AlTiN2 in I4_1/amd, No. 141, one Br atom captured by the Al monovacancy
functional: PBEsol on rescaled r²SCAN geometries
remark: not checked against measurements; the small cell strains the interstitial, raising its energy; the lone vacancy reconstructs, with one Ti atom moved from its own site to a site of Al
log₁₀(N_vac/N_host) for a trapped Br fraction of 0.5 at T = 100 °C: -32.6
log₁₀(N_vac/N_host) for a trapped Br fraction of 0.5 at T = 400 °C: -17.9
log₁₀(N_vac/N_host) for a trapped Br fraction of 0.5 at T = 800 °C: -11.2

trinickel silicide (Ni3Si) in Pm-3m, No. 221, one Br atom captured by the Si monovacancy
functional: PBEsol on rescaled r²SCAN geometries
remark: not checked against measurements; the small cell strains the interstitial, raising its energy
log₁₀(N_vac/N_host) for a trapped Br fraction of 0.5 at T = 100 °C: -92.3
log₁₀(N_vac/N_host) for a trapped Br fraction of 0.5 at T = 400 °C: -50.9
log₁₀(N_vac/N_host) for a trapped Br fraction of 0.5 at T = 800 °C: -31.6

Pt in Fm-3m, Br trapped at a vacancy
functional: RPBE on rescaled r²SCAN geometries
remark: not checked against measurements; run without spin, though r2SCAN would give the crystal moments; the small cell strains the interstitial, raising its energy
log₁₀(N_vac/N_host) for a trapped Br fraction of 0.5 at T = 100 °C: -58.2
log₁₀(N_vac/N_host) for a trapped Br fraction of 0.5 at T = 400 °C: -33.0
log₁₀(N_vac/N_host) for a trapped Br fraction of 0.5 at T = 800 °C: -21.4

Al3Ni2 in P-3m1, No. 164, one Br atom captured by the Al monovacancy, the lowest of the inequivalent Al sites
functional: r²SCAN+rVV10 on rescaled r²SCAN geometries
remark: not checked against measurements; the lowest interstitial has a host atom off its site, which may take a high barrier to reach; includes the vacancy's move to another kind of site
log₁₀(N_vac/N_host) for a trapped Br fraction of 0.5 at T = 100 °C: -46.5
log₁₀(N_vac/N_host) for a trapped Br fraction of 0.5 at T = 400 °C: -26.0
log₁₀(N_vac/N_host) for a trapped Br fraction of 0.5 at T = 800 °C: -16.4